PbAg2SrCl6 in No. 148 | r2SCAN+rVV10 | occupied Cl 3p band centre relative to the VBM -2.52 eV
CaLi2Br4 in No. 12 | r2SCAN+rVV10 | electron DOS effective mass 1.2 m₀ | NC (300 K) 3.4e+19 per cm³ | energy of the next conduction band above the lowest one 0.32 eV | effective hole mass 1.5 m₀ | DOS effective mass m*_DOS (holes) 1.9 m₀ | effective DOS Nv (T = 300 K) 6.7e+19 per cm³